| Crystal | Space group | Case | Functional | Remark | Result |
|---|---|---|---|---|---|
| CdPt5P | P4/mmm, no. 123 | cell and coordinates from the r²SCAN meta-GGA | LAK + Boltzmann transport with a constant mean free path | the same calculation in r2SCAN missed its lab check; a component's sign depends on the scattering that is assumed | ordinary RH at 295 K (H ∥ a, low-field limit, negative if electron-like) 4.88 ×10⁻¹⁰ m³/C; ordinary weak-field Hall coefficient at 295 K with the field along the c axis (negative for electron-like carriers) 2.35 ×10⁻¹⁰ m³/C; orientationally averaged weak-field ordinary Hall coefficient at 295 K 4.04 ×10⁻¹⁰ m³/C |
| AgZr2 | I4/mmm, no. 139 | - | r²SCAN + Boltzmann transport with electron-phonon scattering | this method missed its lab check on Hall coefficients for a constant mean free path | ordinary RH at 295 K (H ∥ a, low-field limit, negative if electron-like) 5.68 ×10⁻¹⁰ m³/C; ordinary weak-field Hall coefficient at 295 K with the field along the c axis (negative for electron-like carriers) 0.830 ×10⁻¹⁰ m³/C; orientationally averaged weak-field ordinary Hall coefficient at 295 K 4.07 ×10⁻¹⁰ m³/C; lattice-scattering-limited Hall mobility at 295 K based on averages over directions 16 cm²/Vs |
| LaRh6Ge4 | P-6m2 | r2SCAN structure | PBEsol + Boltzmann transport with a constant mean free path | the same calculation in r2SCAN missed its lab check | ordinary RH at 295 K (H ∥ a, low-field limit, negative if electron-like) 3.95 ×10⁻¹⁰ m³/C; ordinary weak-field Hall coefficient at 295 K with the field along the c axis (negative for electron-like carriers) -9.78 ×10⁻¹⁰ m³/C; orientationally averaged weak-field ordinary Hall coefficient at 295 K -0.630 ×10⁻¹⁰ m³/C |
| Ta2Be | I4/mcm | r2SCAN structure | r²SCAN + spin-orbit coupling + Boltzmann transport with a constant relaxation time | the same calculation in r2SCAN missed its lab check on Hall coefficients for a constant mean free path | ordinary RH at 295 K (H ∥ a, low-field limit, negative if electron-like) 0.878 ×10⁻¹⁰ m³/C; ordinary weak-field Hall coefficient at 295 K with the field along the c axis (negative for electron-like carriers) 4.91 ×10⁻¹⁰ m³/C; orientationally averaged weak-field ordinary Hall coefficient at 295 K 2.22 ×10⁻¹⁰ m³/C |